Calculated properties

Task: estimate the r2SCAN with HSE06 band edges result for a tin-for-silicon substitution (SnSi) in 3C-SiC [F-43m] (in the growth that favours it most).
Answer: formation energy with Fermi level in mid gap 2.47 eV